Computed values

orthorhombic PbSe2Tl (Pmmn, orthorhombic) by rev-vdW-DF2 -> net spin moment 0.00 μB/atom
CSc2Sn MAX phase by r2SCAN+rVV10 -> bulk modulus K 103 GPa
monoclinic SSiTe(101) surface (C2/m, monoclinic) by r2SCAN meta-GGA -> specific surface energy 0.02 J/m^2
Sr3Al2O6 (R-3) by HSE06 hybrid DFT -> computed direct gap E_g^dir 4.93 eV, computed band gap including spin-orbit coupling 4.91 eV; vs lab value: Sr3Al2O6 (Pa-3): band gap 6.3 eV
V6O13 (C2/m), (001) surface by r2SCAN meta-GGA -> vacuum work function 5.24 eV
rhombohedral GaGeIr4Mn2 (R-3m, rhombohedral) by r2SCAN meta-GGA -> shear modulus G 95 GPa, Young modulus 252 GPa
monoclinic Al3Si2Y2 (C2/m, monoclinic) by r2SCAN meta-GGA -> crystallographic density D_x 3.92 g cm⁻³, E_hull (compound itself excluded from the hull) -3 meV/atom, cohesive energy E_c 4.63 eV atom⁻¹, D(E_F) 0.27 per eV per atom
sillenite-type Bi12GeO20 by GW (G0W0@r2SCAN) -> computed bandgap 3.82 eV; vs lab value: band gap 3.2 eV (single crystal)
tetragonal Mg4RbSn3(102) surface (P4/mmm, tetragonal) by r2SCAN meta-GGA -> specific surface energy 0.53 J/m^2
orthorhombic CoO6Pt3 (Cmmm, orthorhombic) by r2SCAN meta-GGA -> shear modulus G 81 GPa, Young modulus 216 GPa
B1 FRb by r2SCAN meta-GGA -> net spin moment 0.00 μB/atom
orthorhombic In3Mg5 (Fmmm, orthorhombic) by r2SCAN meta-GGA -> ΔH_f -0.12 eV atom⁻¹